Simulation summary

Formula & Space group & System & Theory & Remark & Result \\
\hline
Pt$_{2}$SSe$_{3}$ & P2$_{1}$/m, No. 11 & two-dimensional structure, 2 layers & r²SCAN+D3(BJ) & - & mean nearest-neighbour distance 2.447 Å; z$_{max}$ − z$_{min}$ of the atomic positions 8.110 Å; mean layer spacing 5.402 Å \\
CrAl8 & I4/mmm & (001) surface, 3.9 Å film & DFT-r2SCAN & - & mean nearest-neighbour distance 2.742 Å; extent of the slab's atomic coordinates along the surface normal 2.233 Å; min. internuclear distance 2.728 Å \\
Zr$_{3}$W$_{3}$Al$_{2}$C$_{4}$ & P3m1, No. 156 & neutral tungsten on the zirconium site (WZr) (site 3 of 3), 48-atom cell, from the pure elements & DFT-r2SCAN & - & defect formation enthalpy ΔH$_{f}$ 2.87 eV \\
AgNCO & P2$_{1}$/m, No. 11 & rhenium dopant on a silver site (ReAg), 1 in 8 & rVV10 & - & substitutional energy 3.63 eV \\
Mg$_{2}$YAg & Cmcm, No. 63 & neutral oxygen in an interstitial position (O$_\text{i}$), 32-atom cell & DFT-HSE06 & - & density of states within about 0.4 eV of the Fermi energy 0.477 states/eV per atom \\
NbCo$_{4}$Ag & F$\bar{4}$3m, No. 216 & - & DFT (LDA) & - & elastic modulus C$_{44}$ 115.4 GPa; highest spin magnetic moment among all atomic sites 0.675 Bohr magnetons; magnetocrystalline anisotropy energy E$_{MCA}$ (positive favors an easy axis) 0.000 meV atom⁻¹; magnetocrystalline anisotropy energy density (positive for an easy axis) 0.000 MJ/m³; element-resolved orbital moment for the most magnetic element 0.050 Bohr magnetons; Poisson's ratio ν$_{H}$ in the Hill approximation 0.308 \\
Zr$_{3}$Ni$_{4}$SiGe$_{3}$ & Imm2, No. 44 & - & DFT-r2SCAN & - & density of states within about 0.4 eV of the Fermi energy 0.417 states/eV per atom; ΔE$_{mix}$ vs. Immm Zr$_{3}$Ni$_{4}$Ge$_{4}$ and Immm Zr$_{3}$Ni$_{4}$Si$_{4}$ 13.41 meV atom⁻¹ \\
Mg2AgGaSe4 & I-42m & - & PET-OMat-S (machine-learned potential) & without LO-TO splitting & highest optical phonon frequency at Γ 270 1/cm \\
Zr$_{3}$VO & Cmcm, No. 63 & - & DFT-HSE06 & - & highest spin magnetic moment among all atomic sites 2.275 Bohr magnetons \\
BaPt$_{4}$B$_{4}$ & I4/m, No. 87 & (001) surface, 5.3 Å film & DFT-PBEsol & - & density of states within about 0.2 eV of the Fermi energy 0.490 states/eV per atom \\
Pd$_{2}$P & Cmc2$_{1}$, No. 36 & (010) surface, 8.3 Å film & DFT-PBEsol & doubtful & density of states within about 0.2 eV of the Fermi energy 0.426 states/eV per atom \\
MgPt8 & I4/mmm & Ag substituting for Pt (next to 1 Mg and 11 Pt), 1 in 24 & DFT-r2SCAN & - & substitutional energy 0.48 eV \\
AcRhH6 & R-3m & Ti substituting for Rh, 1 in 4 & DFT-HSE06 & doubtful & calculated maximum gap around the Fermi energy 1.780 eV \\
GaSF & - & cadmium dopant on a gallium site (CdGa) in a sheet, 1 in 12 & r²SCAN+D3(BJ)-ATM & - & total spin moment per cell 1 Bohr magnetons; highest spin magnetic moment among all atomic sites 0.228 Bohr magnetons \\
Pb$_{6}$HfO$_{8}$ & Fm$\bar{3}$m, No. 225 & - & WC & doubtful: it includes the strain energy of another functional's geometry & heat of formation -1.51 eV atom⁻¹ \\
Fe$_{5}$Ni$_{3}$B$_{4}$ & Amm2, No. 38 & neutral iron-site vacancy (VFe) (site 1 of 4), 36-atom cell & DFT-HSE06 & - & density of states within about 0.4 eV of the Fermi energy 0.281 states/eV per atom; spin polarization near the Fermi level -23.34 %; total spin moment per cell 40.04 Bohr magnetons; highest spin magnetic moment among all atomic sites 3.110 Bohr magnetons \\